Relaxed structures from a DFT study of C on Mg's site in MgZn7Se8 (F-43m)

They can include metastable forms and reference structures, such as a clean host or a free molecule. Learned potentials proposed many of the starting structures, and made any amorphous part.

A periodic cell (CMg3Se32Zn28), relaxed in HSE06:
64
Lattice="0 11.4043 0 -11.4043 0 0 0 0 11.4043" pbc="T T T"
Zn -5.704 0 0.009
Zn -8.609 2.791 0.03
Zn -2.817 2.817 0.009
Zn -11.399 5.698 0.008
Mg -5.682 5.719 0.014
Zn -8.585 8.586 0.005
Se -1.259 10.142 1.268
Se -10.078 1.327 1.384
Se -4.275 1.431 1.427
Se -7.171 4.233 1.442
Se -1.416 4.275 1.43
Se -9.97 7.128 1.424
Se -4.19 7.212 1.431
Se -7.128 9.984 1.43
Zn -8.583 0.007 2.827
Zn -2.777 0.036 2.789
Zn -11.395 2.821 2.829
Zn -2.834 5.725 2.844
Zn -11.364 8.626 2.789
Zn -5.678 8.567 2.844
Zn -5.707 2.86 2.861
Zn -8.543 5.697 2.861
Se -7.165 1.451 4.241
Se -9.949 4.238 4.241
Se -1.418 7.21 4.2
Se -4.191 9.981 4.2
Se -1.413 1.434 4.282
Se -4.259 4.292 4.271
Se -7.107 7.14 4.272
Se -9.967 9.991 4.284
Zn -11.399 0.003 5.713
Zn -8.556 2.845 5.715
Zn -2.846 2.859 5.716
Mg -11.402 5.717 5.695
Zn -5.693 5.706 5.709
Zn -8.542 8.553 5.714
Zn -2.834 8.566 5.684
Mg -5.683 11.403 5.694
Se -9.977 1.42 7.147
Se -7.124 4.278 7.135
Se -4.258 7.142 7.123
Se -1.417 9.982 7.135
Se -4.226 1.451 7.176
Se -1.427 4.226 7.185
Se -9.949 7.173 7.174
Se -7.174 9.973 7.181
Zn -2.818 0 8.59
Zn -5.702 2.844 8.568
Zn -0.01 2.788 8.624
Zn -8.556 5.699 8.568
Zn -2.846 5.694 8.555
Zn -11.399 8.581 8.588
Zn -5.707 8.553 8.554
Zn -8.61 11.386 8.623
Se -7.137 1.424 9.991
Se -4.226 4.234 9.963
Se -9.976 4.263 9.993
Se -1.414 7.13 9.98
Se -7.166 7.173 9.964
Se -4.273 9.986 9.98
Se -1.37 1.32 10.09
Se -10.082 10.028 10.086
C -11.388 0.017 11.392
Zn -2.777 8.624 11.376

A periodic cell (CMg3Se32Zn28, charge +2), relaxed in DD-RSH-CAM with forces of up to 0.12 eV/Å left:
64
Lattice="0 11.4043 0 -11.4043 0 0 0 0 11.4043" pbc="T T T"
Zn -2.812 2.811 0.089
Zn -8.591 8.589 0.087
Se -10.229 1.171 1.171
Se -1.163 10.238 1.162
Se -4.293 1.422 1.422
Se -7.203 4.198 1.403
Se -1.424 4.299 1.421
Se -9.979 7.109 1.423
Se -4.195 7.205 1.411
Se -7.104 9.976 1.421
Zn -2.811 0.084 2.81
Zn -0.091 2.814 2.813
Zn -11.321 8.59 2.81
Zn -8.587 11.311 2.812
Zn -5.73 2.857 2.854
Zn -8.545 5.672 2.853
Zn -2.859 5.727 2.858
Zn -5.674 8.542 2.858
Se -7.206 1.413 4.193
Se -9.989 4.193 4.191
Se -1.412 7.206 4.195
Se -4.192 9.989 4.192
Se -1.422 1.422 4.293
Se -4.271 4.27 4.269
Se -7.131 7.13 4.268
Se -9.98 9.978 4.292
Mg -5.696 0.003 5.695
Zn -8.545 2.857 5.672
Zn -2.854 2.858 5.728
Mg -11.394 5.703 5.695
Zn -5.701 5.699 5.699
Zn -8.543 8.546 5.728
Zn -2.858 8.542 5.675
Zn -11.402 11.403 5.702
Se -9.975 1.425 7.102
Se -7.128 4.272 7.126
Se -4.269 7.13 7.129
Se -1.422 9.978 7.104
Se -4.194 1.415 7.204
Se -1.405 4.198 7.203
Se -9.987 7.208 7.205
Se -7.205 9.996 7.204
Zn -5.673 2.857 8.544
Zn -8.543 5.728 8.543
Zn -2.855 5.672 8.544
Zn -5.728 8.546 8.542
Zn -8.594 0.083 8.593
Zn -11.319 2.808 8.591
Zn -0.087 8.588 8.588
Zn -2.814 11.313 8.586
Se -7.103 1.425 9.974
Se -4.19 4.193 9.988
Se -9.976 4.298 9.974
Se -1.423 7.108 9.979
Se -7.207 7.211 9.987
Se -4.292 9.978 9.979
Se -1.17 1.168 10.228
Se -10.235 10.233 10.231
Zn -8.592 2.808 11.317
Zn -2.81 8.591 11.321
C -11.397 0.007 11.4
Zn -11.402 5.699 11.401
Mg -5.696 5.704 11.392
Zn -5.702 11.403 11.401

A periodic cell (CMg3Se32Zn28, charge +1, net moment 1 μB), relaxed in DD-RSH-CAM with forces of up to 0.15 eV/Å left:
64
Lattice="0 11.4043 0 -11.4043 0 0 0 0 11.4043" pbc="T T T"
Zn -8.586 2.835 0.145
Zn -2.809 2.797 0.124
Zn -8.63 8.618 0.121
Se -1.265 10.155 1.094
Se -10.047 1.375 1.385
Se -4.326 1.422 1.432
Se -9.998 7.096 1.431
Se -4.219 7.201 1.449
Se -7.12 4.301 1.476
Se -1.397 4.259 1.465
Se -7.162 10.024 1.464
Zn -8.586 0.135 2.844
Zn -2.798 0.113 2.797
Zn -11.286 2.835 2.845
Zn -11.307 8.62 2.8
Zn -5.706 8.583 2.85
Zn -5.701 2.895 2.902
Zn -8.526 5.718 2.901
Zn -2.839 5.716 2.851
Se -1.416 7.227 4.186
Se -4.193 10.005 4.183
Se -7.125 1.476 4.303
Se -1.395 1.46 4.266
Se -9.946 4.296 4.303
Se -4.241 4.304 4.311
Se -7.116 7.178 4.311
Se -9.96 10.026 4.266
Zn -2.836 2.844 5.727
Zn -8.528 2.895 5.73
Zn -5.708 5.71 5.719
Mg -0.033 5.734 5.739
Zn -2.88 8.542 5.66
Zn -8.579 8.584 5.727
Mg -5.685 11.388 5.737
Zn -0.023 11.398 5.682
Se -9.994 1.426 7.103
Se -4.282 7.139 7.145
Se -1.454 9.969 7.088
Se -4.223 1.445 7.208
Se -1.413 4.181 7.234
Se -7.116 4.306 7.185
Se -9.978 7.199 7.208
Se -7.239 10.007 7.232
Zn -2.875 5.653 8.55
Zn -5.768 8.543 8.549
Zn -8.633 0.107 8.629
Zn -11.316 2.782 8.633
Zn -5.708 2.841 8.596
Zn -8.583 5.712 8.595
Zn -0.108 8.546 8.552
Zn -2.874 11.315 8.553
Se -7.164 1.457 10.031
Se -4.194 4.182 10.009
Se -9.965 4.255 10.032
Se -1.452 7.088 9.976
Se -7.243 7.229 10.009
Se -4.332 9.967 9.975
Se -1.279 1.089 10.147
Se -10.332 10.141 10.145
C -0.297 11.123 11.116
Zn -2.865 8.554 11.33
Mg -5.685 5.739 11.386
Zn -0.026 5.671 11.403
Zn -5.75 11.394 11.401

A periodic cell (CMg3Se32Zn28), relaxed in DD-RSH-CAM:
64
Lattice="0 11.4043 0 -11.4043 0 0 0 0 11.4043" pbc="T T T"
Zn -5.704 0 0.009
Zn -8.609 2.79 0.031
Zn -2.816 2.815 0.008
Zn -11.399 5.698 0.008
Mg -5.68 5.721 0.014
Zn -8.587 8.587 0.004
Se -1.25 10.151 1.259
Se -10.088 1.317 1.373
Se -4.276 1.431 1.428
Se -7.163 4.241 1.433
Se -1.417 4.273 1.431
Se -9.97 7.128 1.426
Se -4.196 7.206 1.424
Se -7.13 9.983 1.431
Zn -8.585 0.008 2.826
Zn -2.775 0.033 2.786
Zn -11.394 2.82 2.828
Zn -2.833 5.727 2.844
Zn -11.367 8.628 2.786
Zn -5.677 8.568 2.844
Zn -5.708 2.861 2.861
Zn -8.542 5.696 2.861
Se -7.159 1.443 4.247
Se -9.957 4.244 4.248
Se -1.411 7.203 4.207
Se -4.198 9.988 4.207
Se -1.414 1.434 4.283
Se -4.259 4.292 4.27
Se -7.107 7.14 4.271
Se -9.967 9.989 4.285
Zn -11.399 0.003 5.713
Mg -5.682 -0.001 5.693
Zn -8.556 2.845 5.713
Zn -2.846 2.86 5.716
Mg -11.402 5.719 5.694
Zn -5.693 5.707 5.709
Zn -8.541 8.554 5.715
Zn -2.834 8.566 5.683
Se -9.977 1.42 7.149
Se -7.124 4.277 7.135
Se -4.258 7.143 7.123
Se -1.418 9.981 7.136
Se -4.233 1.443 7.17
Se -1.418 4.234 7.177
Se -9.956 7.166 7.167
Se -7.166 9.982 7.173
Zn -2.817 0.001 8.591
Zn -5.701 2.844 8.568
Zn -0.012 2.787 8.625
Zn -8.556 5.7 8.568
Zn -2.845 5.693 8.555
Zn -11.397 8.583 8.589
Zn -5.708 8.554 8.554
Zn -8.611 11.384 8.624
Se -7.138 1.424 9.991
Se -4.233 4.24 9.972
Se -9.976 4.262 9.993
Se -1.415 7.129 9.98
Se -7.16 7.166 9.972
Se -4.273 9.986 9.98
Se -1.36 1.309 10.1
Se -10.093 10.039 10.097
C -11.388 0.017 11.392
Zn -2.775 8.627 11.379

A periodic cell (CMg3Se32Zn28, charge +1, net moment 1 μB), relaxed in HSE06 with forces of up to 0.13 eV/Å left:
64
Lattice="0 11.4043 0 -11.4043 0 0 0 0 11.4043" pbc="T T T"
Zn -2.793 2.775 0.103
Zn -8.614 8.597 0.111
Zn -2.832 8.561 0.119
Se -10.138 1.264 1.077
Se -4.262 1.37 1.441
Se -7.208 4.192 1.429
Se -1.425 4.302 1.408
Se -10.026 7.133 1.443
Se -7.093 9.974 1.41
Se -1.383 10.017 1.368
Se -4.288 7.111 1.464
Zn -5.718 2.81 2.824
Zn -0.12 2.78 2.781
Zn -8.586 5.677 2.829
Zn -0.135 8.561 2.817
Zn -8.615 11.273 2.785
Zn -2.836 11.261 2.819
Zn -2.896 5.676 2.879
Zn -5.719 8.502 2.882
Se -7.235 1.404 4.155
Se -1.457 1.369 4.245
Se -9.995 4.163 4.158
Se -10.028 9.94 4.245
Se -4.302 4.22 4.285
Se -7.177 7.096 4.287
Se -1.48 7.11 4.271
Se -4.29 9.92 4.273
Zn -8.546 2.852 5.64
Zn -11.393 0.004 5.661
Mg -5.736 0.017 5.717
Zn -2.84 2.811 5.7
Mg -11.381 5.667 5.717
Zn -5.715 5.68 5.698
Zn -2.897 8.502 5.702
Zn -8.586 8.555 5.702
Se -9.964 1.433 7.07
Se -7.139 4.26 7.122
Se -1.427 9.974 7.077
Se -4.173 1.404 7.216
Se -1.445 4.191 7.191
Se -4.303 7.095 7.158
Se -9.996 7.228 7.22
Se -7.21 9.952 7.193
Zn -8.553 0.082 8.536
Zn -11.313 2.848 8.533
Zn -5.656 2.852 8.529
Zn -8.545 5.742 8.527
Zn -2.845 5.677 8.569
Zn -5.719 8.554 8.569
Zn -0.127 8.599 8.6
Zn -2.807 11.271 8.594
Se -7.088 1.434 9.947
Se -9.964 4.311 9.948
Se -4.172 4.16 9.98
Se -1.458 7.133 10.009
Se -7.237 7.226 9.979
Se -4.262 9.938 10.011
Se -1.093 1.263 10.119
Se -10.137 10.307 10.121
C -11.093 0.308 11.075
Zn -8.55 2.848 11.297
Zn -5.677 0.004 11.377
Zn -11.395 5.719 11.379
Mg -5.732 5.667 11.365

A periodic cell (CMg3Se32Zn28, charge +1, net moment 1 μB), relaxed in DD-RSH-CAM with forces of up to 0.11 eV/Å left:
64
Lattice="0 11.4043 0 -11.4043 0 0 0 0 11.4043" pbc="T T T"
Zn -2.787 2.77 0.099
Zn -8.621 8.603 0.106
Zn -2.834 8.561 0.119
Se -10.145 1.256 1.071
Se -4.259 1.37 1.441
Se -7.2 4.2 1.422
Se -1.424 4.301 1.408
Se -10.025 7.135 1.443
Se -7.093 9.974 1.409
Se -1.374 10.026 1.358
Se -4.297 7.103 1.457
Zn -5.717 2.81 2.823
Zn -0.115 2.774 2.775
Zn -8.587 5.678 2.829
Zn -0.136 8.56 2.818
Zn -8.621 11.279 2.777
Zn -2.837 11.26 2.82
Zn -2.895 5.674 2.878
Zn -5.721 8.503 2.881
Se -7.23 1.395 4.161
Se -1.457 1.369 4.242
Se -10.004 4.168 4.163
Se -10.028 9.939 4.242
Se -4.304 4.219 4.286
Se -7.177 7.094 4.287
Se -1.475 7.102 4.281
Se -4.297 9.925 4.281
Zn -8.544 2.854 5.638
Zn -11.394 0.003 5.659
Mg -5.734 0.017 5.715
Zn -2.84 2.81 5.699
Mg -11.38 5.667 5.715
Zn -5.715 5.682 5.698
Zn -2.896 8.503 5.705
Zn -8.587 8.555 5.701
Se -9.964 1.433 7.069
Se -7.139 4.259 7.123
Se -1.425 9.974 7.077
Se -4.18 1.395 7.211
Se -1.439 4.199 7.183
Se -4.304 7.094 7.16
Se -10.006 7.221 7.214
Se -7.201 9.958 7.184
Zn -8.551 0.082 8.534
Zn -11.313 2.849 8.531
Zn -5.654 2.854 8.528
Zn -8.544 5.745 8.526
Zn -2.845 5.677 8.57
Zn -5.718 8.555 8.57
Zn -0.121 8.605 8.606
Zn -2.799 11.277 8.601
Se -7.086 1.433 9.947
Se -9.965 4.314 9.948
Se -4.177 4.165 9.989
Se -1.459 7.135 10.009
Se -7.231 7.22 9.989
Se -4.26 9.938 10.011
Se -1.088 1.255 10.127
Se -10.144 10.311 10.128
C -11.104 0.296 11.087
Zn -8.549 2.85 11.296
Zn -5.676 0.003 11.378
Zn -11.396 5.721 11.38
Mg -5.73 5.666 11.363

A periodic cell (CMg3Se32Zn28, charge +1, net moment 1 μB), relaxed in r2SCAN with forces of up to 0.20 eV/Å left:
64
Lattice="0 11.4043 0 -11.4043 0 0 0 0 11.4043" pbc="T T T"
Zn -11.374 5.729 0.001
Zn -2.782 2.791 0.121
Zn -8.593 8.594 0.133
Zn -2.821 8.572 0.141
Se -10.112 1.276 1.11
Se -1.413 4.309 1.431
Se -7.076 9.979 1.428
Se -1.375 10.016 1.394
Se -4.242 1.379 1.463
Se -7.19 4.196 1.457
Se -10.01 7.144 1.471
Se -4.275 7.12 1.48
Zn -0.114 2.788 2.811
Zn -0.12 8.575 2.846
Zn -8.601 11.278 2.802
Zn -2.816 11.278 2.845
Zn -5.702 2.816 2.852
Zn -8.573 5.676 2.854
Zn -2.882 5.694 2.896
Zn -5.701 8.51 2.898
Se -7.214 1.399 4.174
Se -9.978 4.161 4.18
Se -1.444 1.378 4.276
Se -4.279 4.232 4.303
Se -7.158 7.103 4.306
Se -1.46 7.115 4.294
Se -10.008 9.94 4.269
Se -4.27 9.925 4.29
Zn -11.374 0.004 5.683
Mg -5.71 0.018 5.737
Zn -2.831 2.821 5.734
Zn -8.522 2.851 5.658
Mg -11.363 5.675 5.737
Zn -5.692 5.691 5.721
Zn -2.876 8.511 5.722
Zn -8.571 8.553 5.734
Se -9.945 1.441 7.096
Se -7.125 4.271 7.139
Se -1.41 9.977 7.103
Se -4.156 1.409 7.245
Se -1.431 4.204 7.212
Se -4.283 7.108 7.178
Se -9.983 7.234 7.247
Se -7.183 9.952 7.21
Zn -5.643 2.869 8.545
Zn -8.532 0.081 8.553
Zn -11.308 2.849 8.557
Zn -2.822 5.694 8.591
Zn -8.53 5.751 8.553
Zn -5.698 8.567 8.594
Zn -0.103 8.615 8.636
Zn -2.78 11.284 8.626
Se -7.074 1.442 9.958
Se -4.151 4.173 9.993
Se -9.95 4.312 9.966
Se -1.438 7.145 10.039
Se -7.212 7.231 10.001
Se -4.246 9.952 10.037
Se -1.095 1.273 10.134
Se -10.114 10.297 10.134
C -11.107 0.282 11.128
Zn -8.53 2.851 11.318
Zn -5.665 0.019 11.399
Mg -5.714 5.667 11.39
